Simulation summary

Q: What does DFT (LDA) give for monoclinic ordered BaSrZn0.5Hg0.5Bi2 (space group Cm, monoclinic) (remark: doubtful: it includes the strain energy of another functional's geometry)?
A: The energy of mixing ΔE_mix (reference states: BaSrZnBi2 and BaSrHgBi2, both in space group Cmc21) is 0.571 meV per atom.